Simulation summary

- Mn₆PtNiN₂ (space group P4/mmm, No. 123), (001) biaxial strain, ε = +1.2%: LDA volume per atom 10.0 A^3/atom